{"compound": "trigonal Al3Ni2", "space_group": "P-3m1", "system": "point defect F_i, p(F2) = 1 bar, compound formation neglected", "method": "PBEsol on rescaled r2SCAN geometries", "remark": "not checked against measurements; beyond the dilute limit, so only a formal value", "common logarithm of the equilibrium F-to-host atom ratio in solid solution at 100 °C": 28.0, "common logarithm of the equilibrium F-to-host atom ratio in solid solution at 400 °C": 13.8, "common logarithm of the equilibrium F-to-host atom ratio in solid solution at 800 °C": 7.3}
{"compound": "cubic Pd", "space_group": "Fm-3m", "system": "one fluorine atom captured by a single vacancy, equilibrated vacancies, P_F2 = 1 bar, provided no compound phase forms", "method": "PBEsol on rescaled r2SCAN geometries", "remark": "not checked against measurements; run without spin, though r2SCAN would give the crystal moments", "common logarithm of the equilibrium F-to-host atom ratio in solid solution at 100 °C": -7.3, "common logarithm of the equilibrium F-to-host atom ratio in solid solution at 400 °C": -4.9, "common logarithm of the equilibrium F-to-host atom ratio in solid solution at 800 °C": -3.6}